Q: What does r2SCAN with HSE06 band edges give for a H interstitial defect in SrSnS<sub>3</sub> in Pnma, no. 62 (remark: further charges may be stable)?
A: The unpaired electron number in the q = +1 state is 0.00 and the unpaired electron number in the q = 0 state is 1.

Q: What does r2SCAN with HSE06 band edges give for antisite B on the S sublattice in SrB<sub>2</sub>S<sub>4</sub> in P2<sub>1</sub>/c, no. 14 (site 4e at 0.47 0.2 0.06) (remark: further charges may be stable)?
A: The unpaired electron number in the q = +3 state is 0.00, the unpaired electron number in the q = +2 state is 1, the unpaired electron number in the q = +1 state is 0.00, the unpaired electron number in the q = -1 state is 0.00 and the unpaired electron number in the q = -2 state is 1.

Task: estimate the r2SCAN with HSE06 band edges result for antisite S on the Zn sublattice in 6H-zinc monosulfide (site 2a at 0 0 0).
Answer: unpaired electron number in the q = +2 state 0.00, unpaired electron number in the q = +1 state 1, unpaired electron number in the q = 0 state 0.00, unpaired electron number in the q = -1 state 1 and unpaired electron number in the q = -2 state 0.00

Q: What does r2SCAN with HSE06 band edges give for a substitutional H impurity at the O site in ferroelectric lithium metaniobate in R3c, no. 161 (remark: further charges may be stable)?
A: The unpaired electron number in the q = +1 state is 0.00 and the unpaired electron number in the q = 0 state is 1.